crystal & symmetry & functional & result \\
\hline
Al$_{3}$HfZr$_{5}$ & P6$_{3}$/mcm, #193 & r2SCAN & wavelength (dip in reflectance) 500 nm; reflectance (dip in reflectance) 48 % \\
Au$_{2}$In$_{8}$Rh$_{3}$ & Cmmm, #65 & r2SCAN & reflectance (450 nm) 49 %; reflectance (550 nm) 51 %; reflectance (633 nm) 56 %; reflectance (650 nm) 58 % \\
NiPd$_{2}$Pt$_{9}$ & P4/mmm, #123 & r2SCAN & mean Bader basin volume (Ni) 9.8 Å³; mean Bader basin volume (Pd) 13.5 Å³; mean Bader basin volume (Pt) 15.8 Å³ \\
Ba$_{2}$In$_{2}$O$_{10}$SSi$_{3}$ & Pca2$_{1}$, #29 & r2SCAN & mean electron effective mass 0.46 electron masses \\
MgO$_{4}$S & F$\bar{4}$3m, #216 & r2SCAN & nearest neighbours (S–O) 1.47 Å; nearest neighbours (Mg–O) 1.91 Å \\
ordered YAs$_{0.5}$P$_{0.5}$ & P4/mmm, #123 & r2SCAN & interband ε2 (0.5 eV) 0.94; interband ε2 (0.75 eV) 0.52; interband ε2 (1 eV) 6.3; interband ε2 (1.25 eV) 10; interband ε2 (1.5 eV) 12; interband ε2 (2 eV) 10 \\
Hf6CoGa2 & P-62m & r2SCAN & elastic constant (C11) 211 GPa; elastic constant (C12) 89.6 GPa; elastic constant (C13) 86.1 GPa; elastic constant (C33) 200 GPa; elastic constant (C44) 80.5 GPa \\
Sb$_{2}$Sc$_{2}$YZr & I4mm, #107 & r2SCAN & unscreened plasma energy of free electrons 2.56 eV; least unscreened plasma energy over polarisations 1.67 eV; lowest plasmon 15.43 eV; sunlight absorbed by an opaque piece 54 %; daylight through a 10 nm film 37 %; width of hyperbolic range 0.00 eV \\